Calculated properties

Calculations on Sn₅Si (R3̄m, no. 166) with r2SCAN meta-GGA yield a D_calc of 6.73 g/cm3, an energy relative to competing phases of 279 meV per atom, a cohesive energy of 3.22 eV per atom and a Fermi-level density of states of 0.43 per eV per atom.
With r2SCAN meta-GGA, we obtain for Ta3O (R-3c) a D_calc of 15.76 g/cm3, an energy relative to competing phases of 210 meV per atom, a cohesive energy of 7.57 eV per atom and a Fermi-level density of states of 0.63 per eV per atom.
Calculations on bismuth orthovanadate (Ama2, no. 40) with r2SCAN meta-GGA yield a D_calc of 5.03 g/cm3 and a cohesive energy of 5.01 eV per atom. Experiment gives BiVO4 (pucherite, Pbcn) a density of 6.63 g/cm³ (calculated from unit cell, X-ray).
With r2SCAN+rVV10, we obtain for Mn2Rh2S5 (R3m) a D_calc of 5.05 g/cm3, an energy relative to competing phases of 32 meV per atom and a cohesive energy of 4.59 eV per atom.
Calculations on CaCu₃O₄ (P2/m, no. 10) with r2SCAN+U yield a D_calc of 5.53 g/cm3.
Calculations on Nb₇Ge₃ (P6₃mc, no. 186) with r2SCAN meta-GGA yield a D_calc of 8.22 g/cm3, an energy relative to competing phases of 133 meV per atom, a cohesive energy of 5.99 eV per atom and a Fermi-level density of states of 0.84 per eV per atom.
Calculations on Ti₃Mn₂Si₃ (P6₃/mcm, no. 193) with r2SCAN meta-GGA yield a D_calc of 5.14 g/cm3, an energy relative to competing phases of 44 meV per atom, a cohesive energy of 4.97 eV per atom and a Fermi-level density of states of 0.58 per eV per atom.
With r2SCAN meta-GGA, we obtain for C49 hafnium disilicide (no spin) a D_calc of 8.02 g/cm3, a cohesive energy of 5.79 eV per atom and a Fermi-level density of states of 0.21 per eV per atom. In experiments on HfSi2 (Cmcm), the density is 8.03 g/cm³ (theoretical density).
With r2SCAN meta-GGA, we obtain for TaNiSn (F4̄3m, no. 216) a D_calc of 11.25 g/cm3, an energy relative to competing phases of 142 meV per atom, a cohesive energy of 5.38 eV per atom and a Fermi-level density of states of 0.83 per eV per atom.
Calculations on BaCa₂CuFe₂O₇ (P4/mmm, no. 123) with r2SCAN+U yield a D_calc of 5.20 g/cm3 and an energy relative to competing phases of 11 meV per atom.
With r2SCAN meta-GGA, we obtain for KBaBi₂MnFe₃O₁₀ (Pmm2, no. 25) a D_calc of 6.81 g/cm3, an energy relative to competing phases of 55 meV per atom and a cohesive energy of 4.74 eV per atom.
Calculations on InGa₂Ge₃ (P3̄m1, no. 164) with r2SCAN meta-GGA yield a D_calc of 5.80 g/cm3, an energy relative to competing phases of 33 meV per atom, a cohesive energy of 3.25 eV per atom and a Fermi-level density of states of 0.21 per eV per atom.
Calculations on La₂NbO₄ (P4/mmm, no. 123) with r2SCAN meta-GGA yield a D_calc of 6.56 g/cm3, an energy relative to competing phases of 141 meV per atom, a cohesive energy of 6.83 eV per atom and a Fermi-level density of states of 0.23 per eV per atom.
With r2SCAN meta-GGA, we obtain for CsMnIrH₆ (P2₁/c, no. 14) a D_calc of 4.94 g/cm3, an energy relative to competing phases of -74 meV per atom and a cohesive energy of 3.13 eV per atom.
With r2SCAN+U, we obtain for MgScGaO₄ (Imma, no. 74) a D_calc of 4.32 g/cm3.
Calculations on WRh3As5 (P21/m) with r2SCAN+rVV10 yield a D_calc of 9.53 g/cm3, an energy relative to competing phases of 115 meV per atom, a cohesive energy of 4.97 eV per atom and a Fermi-level density of states of 0.34 per eV per atom.
Calculations on Te₂Se₂O₃ (P2₁2₁2₁, no. 19) with r2SCAN+rVV10 yield a D_calc of 5.30 g/cm3, an energy relative to competing phases of 75 meV per atom and a cohesive energy of 3.36 eV per atom.
Calculations on SnMo3SiN5 (P1) with r2SCAN+rVV10 yield a D_calc of 6.45 g/cm3, an energy relative to competing phases of 36 meV per atom, a cohesive energy of 5.76 eV per atom and a Fermi-level density of states of 0.07 per eV per atom.
With r2SCAN+rVV10, we obtain for ScSn₂Bi₃ (P3m1, no. 156) a D_calc of 7.79 g/cm3, an energy relative to competing phases of 42 meV per atom, a cohesive energy of 3.38 eV per atom and a Fermi-level density of states of 0.13 per eV per atom.
With r2SCAN meta-GGA, we obtain for PdAgGa₂ (P4/nmm, no. 129) a D_calc of 8.77 g/cm3, an energy relative to competing phases of 38 meV per atom, a cohesive energy of 3.47 eV per atom and a Fermi-level density of states of 0.32 per eV per atom.
Calculations on InGaSe (I4/mmm, no. 139) with r2SCAN+rVV10 yield a D_calc of 5.98 g/cm3, an energy relative to competing phases of 123 meV per atom, a cohesive energy of 3.12 eV per atom and a Fermi-level density of states of 0.20 per eV per atom.
With r2SCAN meta-GGA, we obtain for CoNi₂Ge₂ (Pmma, no. 51) a D_calc of 8.47 g/cm3, an energy relative to competing phases of 26 meV per atom, a cohesive energy of 4.54 eV per atom and a Fermi-level density of states of 0.45 per eV per atom.
Calculations on HgFeMoO₄ (I4̄m2, no. 119) with r2SCAN+U yield a D_calc of 4.33 g/cm3 and an energy relative to competing phases of 93 meV per atom.
With LAK, we obtain for barium silicide (P2₁/m, no. 11) a D_calc of 3.27 g/cm3 and an energy relative to competing phases of 74 meV per atom. In the lab, BaSi2 (orthorhombic BaSi2 type, Pnma) shows a density of 3.68 g/cm³.
With r2SCAN+rVV10, we obtain for Y₂PtSe₅ (P2₁/m, no. 11) a D_calc of 6.06 g/cm3, an energy relative to competing phases of 65 meV per atom and a cohesive energy of 5.01 eV per atom.
Calculations on SrMn₂Ge (I4/mmm, no. 139) with r2SCAN meta-GGA yield a D_calc of 5.11 g/cm3, an energy relative to competing phases of 39 meV per atom, a cohesive energy of 3.42 eV per atom and a Fermi-level density of states of 0.38 per eV per atom.
Calculations on FeGa2Al (P42/mnm) with r2SCAN meta-GGA yield a D_calc of 5.98 g/cm3, an energy relative to competing phases of 34 meV per atom and a cohesive energy of 3.60 eV per atom.
Calculations on Re₃C (P6₃/mmc, no. 194) with r2SCAN meta-GGA yield a D_calc of 19.17 g/cm3, a cohesive energy of 7.59 eV per atom and a Fermi-level density of states of 0.327 per eV per atom.
With r2SCAN meta-GGA, we obtain for RaRhCuH₆ (P6̄m2, no. 187) a D_calc of 6.35 g/cm3, an energy relative to competing phases of 63 meV per atom, a cohesive energy of 3.05 eV per atom and a Fermi-level density of states of 0.11 per eV per atom.
With r2SCAN meta-GGA, we obtain for MoAgSi2 (P4/nmm) (no spin) a D_calc of 7.40 g/cm3, a cohesive energy of 4.68 eV per atom and a Fermi-level density of states of 0.286 per eV per atom.
Calculations on Rh2SiSe5 (Pnnm) with r2SCAN+rVV10 yield a D_calc of 6.37 g/cm3, an energy relative to competing phases of 205 meV per atom, a cohesive energy of 4.08 eV per atom and a Fermi-level density of states of 0.58 per eV per atom.
Calculations on K3Au3Bi2 (R-3m) with r2SCAN+rVV10 yield a D_calc of 7.76 g/cm3, an energy relative to competing phases of -19 meV per atom and a cohesive energy of 2.80 eV per atom.